Computed values

Crystal  Space group  Case  Functional  Remark  Result
gas-phase ion-pair formation e⁻ + GeMeCl → GeMe⁺ + Cl⁻ + e⁻  -  -  ωB97M-V//ωB97X-D3(BJ)  not checked against measurements  thermochemical threshold energy at 0 K 7.48 eV
clean (0001) facet of Ru  -  reaction Hf(MeCp)2Me(OMe) → C14H19HfO* + H* (by C-H scission; Hf(MeCp)2Me(OMe) = methoxo(methyl)bis(methylcyclopentadienyl)hafnium) at a full inhibitor layer of pyridine (bound by pyridine → pyridine*; 2.5 per nm²), 1.57 nm² cell  rev-vdW-DF2//r2SCAN+rVV10  not checked against measurements; the inhibitors move aside, over an unknown barrier  transition-state energy (relative to the separated reactants) 0.63 eV; activation barrier (from the adsorbed state) 1.38 eV; shift of the transition-state energy by the inhibitor (inhibited less uninhibited surface, each at its best site) 2.36 eV; reaction energy (from the separated reactants to the adsorbed products) -0.47 eV
wurtzite aluminum nitride  P6<sub>3</sub>mc  Li atom occupying an Al lattice site, charge -2  r²SCAN  -  displacement of Li from the lattice site 0.01 Å
underdense amorphous InGaZnO<sub>4</sub> of density 4.75 g/cm³  -  24 Ga atoms, defect-free, quenched sample 4  HSE06 on r2SCAN geometries  such values missed their lab check; a learned potential made the glass  mean size of the quadrupole coupling C_Q of ⁷¹Ga (over all) 19.5 MHz; mean size of the quadrupole coupling C_Q of ⁷¹Ga (over the 22 bonded to 4 O) 20.0 MHz
diamond cubic silicon  -  interstitial Mn, in its lowest form at each charge  DD-r2SCAN  -  relaxation volume (charge +2, Fermi level at the valence band top) 9.9 Å³; relaxation volume (charge +2, Fermi level at the conduction band bottom) 4.5 Å³; slope of the formation energy with tensile biaxial strain in the (001) plane (charge +2, Fermi level at the valence band top) -78 meV/%; slope of the formation energy with tensile strain under uniaxial stress along [110] (charge +2, Fermi level at the valence band top) -36 meV/%
amorphous In-Ga-Zn-O (In:Ga:Zn = 3:1:1)  -  In atom (bonded to 5 O; 2.19 Å from the defect) at an O vacancy (charge +2; the missing O was bonded to 2 In and 1 Ga; nearest metals Ga at 1.9 Å, In at 2.2 Å, In at 2.2 Å, In at 3.4 Å and In at 3.8 Å)  LAK on r2SCAN geometries  such values missed their lab check, which had only other elements; a learned potential made the glass; includes a lasting rearrangement of the glass  quadrupole coupling C_Q of ¹¹⁵In -97 MHz
gaseous Hf(OiPr)3⁻  -  singlet, anion of: triisopropoxohafnium  ωB97X-D3(BJ)  -  Hirshfeld charge on the Hf atom 0.16 e; Hirshfeld charge on each isopropoxo ligand -0.38 e
a single Co adatom on bare TiC(100)  -  -  RPBE  the same calculation in r2SCAN+rVV10 missed its lab check on barriers  hopping diffusion barrier in the easiest direction 0.233 eV
CH<sub>3</sub>CH<sub>2</sub>CH<sub>2</sub>CH<sub>2</sub>(a) → CH<sub>3</sub>CH<sub>2</sub>CH<sub>2</sub>CH(a) + H(a) on Al<sub>3</sub>Sc(111)-Al/Sc  -  -  harmonic transition-state theory on rev-vdW-DF2  this method missed its lab check on barriers  log10 of the forward rate constant in s⁻¹ (200 °C) 4.9; log10 of the forward rate constant in s⁻¹ (300 °C) 6.3; log10 of the forward rate constant in s⁻¹ (400 °C) 7.3; log10 of the backward rate constant in s⁻¹ (300 °C, per site at unit coverages) 2.5
H2O adsorbed on bare diamond(100), with symmetric dimers (2×1)  -  coverage 0.99 per nm², intact  ωB97M-V//r2SCAN+rVV10  the same calculation in r2SCAN+rVV10 missed its lab check; at best metastable, as a reacted form is lower in r2SCAN+rVV10  adsorption energy (negative if bound) -0.30 eV
SiO<sub>2</sub> on the (001) surface of Si<sub>0.5</sub>Ge<sub>0.5</sub> constrained in plane to the silicon lattice  -  Si atom (bonded to 2 Si at 2.40 to 2.41 Å and 1 Ge at 2.42 Å; 0.0 Å from the defect's centre; 0.5 Å into the Si0.5Ge0.5 from the interface) at a Si dangling bond (backed by two Si and one Ge) (charge -1; 0.5 Å into the Si0.5Ge0.5 from the interface) in a stack  r2SCAN ΔSCF on HSE06 geometries  atoms' shifts narrowly missed their lab check; one small model of the interface; the alloy is an ordered stand-in; the frozen core made Si's shifts 12% too large in test molecules  core-level Si 2p binding-energy shift (relative to the mean line inside the Si0.5Ge0.5 without the defect) -1.33 eV
Co(acac)2 adsorbed on hydroxylated α-Al<sub>2</sub>O<sub>3</sub>(0001), with 15.3 bridging OH per nm²  -  coverage 0.73 per nm², intact  r2SCAN+rVV10  -  shortest bond from adsorbate Co to surface O 2.10 Å; shortest hydrogen bond (O-H···O, from the surface's H to the acceptor) 1.87 Å; largest change in Co-O bond length on adsorption 0.123 Å; largest change in C-H bond length on adsorption 0.011 Å
W2C  P-31m  Ru migration by the interstitial mechanism  r²SCAN  -  Bader charge of Ru (at the transition state) -0.37 e; magnetic moment of Ru (at the transition state) 0.0 μB; relaxation volume (at the transition state) 14.9 Å³; shortest Ru-C distance (at the transition state) 2.25 Å; shortest Ru-W distance (at the transition state) 2.31 Å
MoCl<sub>2</sub>* → MoCl* + Cl* on Mo(321)  -  -  rev-vdW-DF2  this method missed its lab check  activation barrier from the adsorbed reactant 0.17 eV
one Ca atom on free-standing monolayer h-BN with a single B vacancy whose 3 rim atoms are replaced by O  -  where it lands  r2SCAN+rVV10  this method missed its lab check  distance from the sheet's mid-plane 2.07 Å
CoCl<sub>2</sub>(10-14) + 1 CoCl<sub>2</sub> unit  -  reaction Co(py)2* + 2 Cl* → CoCl2(py)2(g) (py = pyridine) at the added Co atom (originally bonded to 4 Cl), 1.49 nm² cell  rev-vdW-DF2//r2SCAN+rVV10  not checked against measurements  desorption energy of the etch product 1.44 eV